hybrid DFT (HSE06) predicts that O vacancy in the vicinity of the a-Al2O3/a-ZrO2 interface (1.9 Å into the amorphous Al2O3 from interface 1, total charge +2, reaction: H in the O vacancy + H on a nearby anion → the vacancy + H2) (remark: one path at one site in one model; an end point may not be fully relaxed; the reactants have a lower arrangement; not checked against measurements) has an Ea,fwd of 0.22 eV.
HISS predicts that an N vacancy near the interface of SiO2 on GaN(1-100) (1.7 Å into the GaN from interface 1, total charge +1, reaction: the N vacancy + H2 → 2 H on its cations) (remark: one path at one site in one model; may include a change elsewhere in the stack; not checked against measurements) has an Ea,fwd of 0.15 eV, a reverse barrier of 1.82 eV and a reaction energy of -1.67 eV.
RPBE gives an O vacancy near the interface of HfO2/SiO2 on Si(001) (model 2) (0.5 Å into the Si from interface 1, the upper (001) face of Si against SiO2, total charge 0, reaction: Si-Si + H2O → Si-OH + H-Si) (remark: one path at one site in one model; not checked against measurements) an Ea,fwd of 1.56 eV, a reverse barrier of 1.43 eV and a reaction energy of 0.13 eV.
RPBE predicts that an As dangling bond (backed by one Al, one Ga and one In) near the interface of Al2O3 on As-terminated In0.5Ga0.5As(001) (1.1 Å into the In0.5Ga0.5As from interface 1, the upper As-terminated (001) face of In0.5Ga0.5As against Al2O3, total charge 0, reaction: As-H + H2O → As-OH + H2) (remark: one path at one site in one model; an end point may not be fully relaxed; may include a change elsewhere in the stack; more than one step, with one saddle converged; not checked against measurements) has an Ea,fwd of 1.47 eV.
r2SCAN+rVV10 predicts that a Si dangling bond (backed by two Si and one O) near the interface of HfO2 on Si(001) (0.6 Å into the Si from interface 2, the lower (001) face of Si against HfO2, total charge 0, reaction: Si• + H2O → Si-OH + H) (remark: one path at one site in one model; the released atom ends up bonded, not free; the start was held apart, and is no minimum; more than one step, with one saddle converged; the path dips below its start; not checked against measurements) has an Ea,fwd of 0.72 eV.
HISS gives an In DB (neighbors: 2 As, 1 O) near the Al2O3/InAs(001) interface (In-terminated InAs) (0.7 Å into the InAs from interface 2, the lower cation-terminated (001) face of InAs against Al2O3, total charge +1, reaction: In-H + H on an anion → bare In + H2) (remark: one path at one site in one model; not checked against measurements) an Ea,fwd of 0.85 eV, a reverse barrier of 0.11 eV and a reaction energy of 0.74 eV.
DFT (r2SCAN) predicts that a Si dangling bond bonded to two O atoms and one Si atom near the interface between SiO2 and Si(110) (1.4 Å into the amorphous SiO2 from interface 1, total charge -1, reaction: Si-H → bare Si + H in a nearby bond) (remark: one path at one site in one model; the bonds that change differ from those named; more than one step, with one saddle converged; a carrier stays in the bands, so the reacting atoms have another charge; the same calculation in HSE06 missed its lab check) has an Ea,fwd of 2.92 eV and a reverse barrier of 0.34 eV.
r2SCAN+rVV10 predicts that a Si dangling bond (three C back bonds) near the interface of SiO2 with the polar faces of 4H-SiC (0.8 Å into the 4H-SiC from interface 1, the Si face, (0001), of 4H-SiC against SiO2, total charge 0, reaction: Si-F + H2O → Si-OH + HF) (remark: one path at one site in one model; not checked against measurements) has an Ea,fwd of 2.61 eV, a reverse barrier of 2.18 eV and a reaction energy of 0.43 eV.
HSE06+D3(BJ) predicts that an O vacancy near the interface of amorphous HfO2 on monolayer MoS2 (2.1 Å into the amorphous HfO2 from interface 1, total charge +2, reaction: H in the O vacancy + H on a nearby anion → the vacancy + H2) (remark: one path at one site in one model; not checked against measurements) has an Ea,fwd of 0.67 eV, a reverse barrier of 0.29 eV and a reaction energy of 0.38 eV.
hybrid DFT (HSE06) gives a regular Ge-O bond near the interface of GeO2 on Ge(001) (1.4 Å into the amorphous GeO2 from interface 1, total charge 0, reaction: Ge-O + H2 → Ge-H + H-O) (remark: one path at one site in one model; may include a change elsewhere in the stack; not checked against measurements) an Ea,fwd of 1.53 eV, a reverse barrier of 1.81 eV and a reaction energy of -0.28 eV.
hybrid DFT (HSE06) predicts that a threefold-coordinated Ga with a dangling bond, bonded to two Sb and one O, near the interface of Al2O3 on the Ga-terminated GaSb(001) surface (0.2 Å into the GaSb from interface 1, the upper cation-terminated (001) face of GaSb against Al2O3, total charge 0, reaction: Ga• + H2O → Ga-OH + H) (remark: one path at one site in one model; the released atom ends up bonded, not free; more than one step, with one saddle converged; the reactants have a lower arrangement; not checked against measurements) has an Ea,fwd of 0.49 eV.
HISS predicts that a Si DB backed by three O atoms near the Si0.75Ge0.25(110)/SiO2 interface, Si0.75Ge0.25 strained to Si (4.3 Å into the amorphous SiO2 from interface 2, total charge 0, reaction: Si-H + H2O → Si-OH + H2) (remark: one path at one site in one model; may include a change elsewhere in the stack; not checked against measurements) has an Ea,fwd of 1.02 eV, a reverse barrier of 2.29 eV and a reaction energy of -1.27 eV.
RPBE predicts that a Ge•(Si₂Ge) dangling bond near the relaxed Si0.5Ge0.5(001)/SiO2 boundary (1.4 Å into the Si0.5Ge0.5 from interface 1, total charge 0, reaction: Ge-F + H2O → Ge-OH + HF) (remark: one path at one site in one model; not checked against measurements) has an Ea,fwd of 0.90 eV, a reverse barrier of 0.66 eV and a reaction energy of 0.25 eV.
HISS predicts that an O vacancy near the interface of orthorhombic Hf0.5Zr0.5O2(100) on amorphous Al2O3 (5.9 Å into the orthorhombic Hf0.5Zr0.5O2 from interface 1, total charge 0, reaction: among the atoms of the O vacancy + H2, a step that breaks Zr-H and Hf-H and forms Hf-H) (remark: one path at one site in one model; a more direct path may be much lower; the start was held apart, and is no minimum; a doubtful saddle; no saddle lies above both ends; not checked against measurements) has an Ea,fwd of 0.00 eV.
DFT (r2SCAN) predicts that a Si dangling bond (backed by one Ge, one O and one Si) near the interface of HfO2/SiO2 on Si0.5Ge0.5(001) strained to Si (0.7 Å into the Si0.5Ge0.5 from interface 1, the upper (001) face of Si0.5Ge0.5 against SiO2, total charge 0, reaction: Si• + NH3 → Si-NH2 + H) (remark: one path at one site in one model; the released atom ends up bonded, not free; not checked against measurements) has an Ea,fwd of 2.81 eV, a reverse barrier of 1.56 eV and a reaction energy of 1.25 eV.
r2SCAN+rVV10 predicts that a vacant O site near the interface of SiO2 on both polar faces of Al0.25Ga0.75N (3.0 Å into the amorphous SiO2 from interface 1, the metal face, (0001), of Al0.25Ga0.75N against SiO2, total charge 0, reaction: Si-Si + a free H atom → Si• + H-Si, or a bridge of H) (remark: one path at one site in one model; not checked against measurements) has an Ea,fwd of 0.17 eV, a reverse barrier of 0.83 eV and a reaction energy of -0.66 eV.
hybrid DFT (HSE06) gives an O vacancy in the near-interface region of crystalline monoclinic ZrO2(001) on amorphous SiO2 (0.2 Å into the monoclinic ZrO2 from interface 1, total charge 0, reaction: the O vacancy + H2 → 2 H on its cations) (remark: one path at one site in one model; not checked against measurements) an Ea,fwd of 0.70 eV, a reverse barrier of 1.66 eV and a reaction energy of -0.97 eV.
RPBE predicts that a regular Si-N bond near the interface of Si4O5N2 on Si(001) (0.9 Å into the Si from interface 1, total charge 0, reaction: Si-N + H2 → Si-H + H-N) (remark: one path at one site in one model; not checked against measurements) has an Ea,fwd of 1.31 eV, a reverse barrier of 1.89 eV and a reaction energy of -0.58 eV.
RPBE gives an N dangling bond bonded to two Si and one Ga, close to the interface of Si3N4 on polar Al0.25Ga0.75N faces (1.5 Å into the amorphous Si3N4 from interface 1, the metal face, (0001), of Al0.25Ga0.75N against Si3N4, total charge 0, reaction: N-H + H′2 → N-H′ + HH′) (remark: one path at one site in one model; not checked against measurements) an Ea,fwd of 1.45 eV, a reverse barrier of 1.45 eV and a reaction energy of 0.00 eV.
hybrid DFT (HSE06) predicts that an O vacancy near the interface of amorphous SiO2 on rutile SnO2(101) (1.9 Å into the rutile SnO2 from interface 1, total charge +1, reaction: H in the O vacancy → the vacancy + H on a nearby anion) (remark: one path at one site in one model; a route with other bond changes is lower; not checked against measurements) has an Ea,fwd of 2.07 eV and a reverse barrier of 2.35 eV.
RPBE predicts that a Ge dangling bond back-bonded to three Ge atoms near the HfO2/Ge(001) interface (0.6 Å into the Ge from interface 1, the upper (001) face of Ge against HfO2, total charge 0, reaction: Ge-H → H in one of that atom's back bonds) (remark: one path at one site in one model; the bonds that change differ from those named; the reactants have a lower arrangement; not checked against measurements) has an Ea,fwd of 0.24 eV and a reaction energy of 0.16 eV.
HISS predicts that O vacancy in the vicinity of the a-SiO2/a-Y2O3 interface (1.3 Å into the amorphous Y2O3 from interface 1, total charge 0, reaction: among the atoms of the O vacancy + H2, a step that breaks Y-O, Y-H, Y-O and Y-H and forms Y-H, Y-O, Y-H and Y-H) (remark: one path at one site in one model; a more direct path may be much lower; an end point may not be fully relaxed; more than one step, with one saddle converged; not checked against measurements) has an Ea,fwd of 1.53 eV.
DFT (r2SCAN) gives an O vacancy near the interface of amorphous HfO2 on amorphous SiO2 (model 2) (1.2 Å into the amorphous SiO2 from interface 1, total charge 0, reaction: Si-Si + HF → Si-F + H-Si) (remark: one path at one site in one model; an end point may not be fully relaxed; may include a change elsewhere in the stack; the reactants have a lower arrangement; not checked against measurements) an Ea,fwd of 1.57 eV.
HISS predicts that oxygen vacancy near the HfO2/GaN(0001) interface (2.5 Å into the amorphous HfO2 from interface 1, the Ga face, (0001), of GaN against HfO2, total charge +1, reaction: H in the O vacancy → the vacancy + H on a nearby anion) (remark: one path at one site in one model; not checked against measurements) has an Ea,fwd of 2.67 eV, a reverse barrier of 0.10 eV and a reaction energy of 2.57 eV.